DFT results

HSE06-D3(BJ)//r2SCAN+rVV10 predicts that (cyclopentadienyl)indium adsorbed on amorphous HfO$_{2}$ with 6.7 OH/nm² (1.19 nm² cell) (remark: not checked against measurements; one patch of a glass that a learned potential made) has a molecular adsorption energy (negative if bound) of -1.03 eV.